DSH predicts that Zn substituting for Cd in tetragonal CsAgCdTe2 [I-4m2] (1/5 substitution) has a calculated largest E_g near the Fermi energy of 2.076 eV and a calculated highest occupied to lowest unoccupied eigenvalue gap of 2.076 eV. r2SCAN+D3(BJ) predicts that orthorhombic Sr4Sn2PO7 [Cmm2] (distant dopant pair) has a calculated largest E_g near the Fermi energy of 1.494 eV and a calculated highest occupied to lowest unoccupied eigenvalue gap of 0.000 eV.